Computed values

- NiSi (Pnma), randomly placed interstitial C atoms, 6.2 per 100 lattice sites, begun on the site that a learned potential chose, atoms at rest, averaged over directions: PBEsol + Kubo-Greenwood (remark: not checked against measurements; the interstitials may not be on their most stable site; another site could change it twofold or more; many defects may have changed form on relaxing; a cell changed shape, which a film might not allow) electrical resistivity in the T → 0 limit 136 μΩ·cm, ratio of residual resistivity ρ0 to defect content 22 μΩ cm per % of sites